Computed values

* hexagonal CuSe: r²SCAN+rVV10 field gradient Vzz at Cu 4.58 10²¹ V/m², asymmetry η of the gradient at Cu 0.00, quadrupole resonance frequency of ⁶³Cu 12.19 MHz, quadrupole coupling of ⁶³Cu 24.38 MHz